SevenNet-0 (machine-learned potential) gives Ni4Sn3Sb [Cm, No. 8] a minimum optical phonon frequency ω_min at the Γ point (imaginary modes negative) of 75.14 cm⁻¹.

PET-OMAD-S+D3(BJ) (machine-learned potential) predicts that ordered Mg0.25Hg0.25Zn0.5Te [Fmm2, No. 42] has a volume of 29.7 A^3/atom.